Simulation summary

Crystal, Space group, Theory, Remark, Formation energy [eV per atom], experiment
trigonal Sn2CGe, #156, PET-OMat-S (machine-learned potential), -, 0.63, -
monoclinic In2GaAl3Sb6, #8, PET-MAD-S 1.6 (machine-learned potential), -, -0.23, -
LiZrS2, R3m, DFT-r2SCAN, doubtful: it includes the strain energy of another functional's geometry, -1.72, -
monoclinic InVN2Cl2, #8, DFT (LDA), -, -0.83, -
tetragonal ordered Sc0.5Al0.5BN2, #111, DFT-PBEsol, doubtful: it includes the strain energy of another functional's geometry, -0.92, -
Pb2WMoO8, I-4, optB88-vdW, doubtful: it includes the strain energy of another functional's geometry, -2.16, -
Nb2WGe6, C222, DFT (LDA), -, -0.30, -
cubic LaPb3, #221, MACE-MPA-0 (machine-learned potential), -, -0.45, "formation enthalpy = -206 kJ/mol (AuCu3 type, 298 K, calorimetry)"
TaMoS2Se2, P3m1, rev-vdW-DF2, doubtful: it includes the strain energy of another functional's geometry, -0.92, -
Sc3AlO6, R-3, DFT-r2SCAN, -, -3.68, -
cubic ordered InSb0.75P0.25, #215, AM05, -, -0.11, -
orthorhombic NbMoGe2Si2, #22, PET-OMat-S (machine-learned potential), -, -0.32, -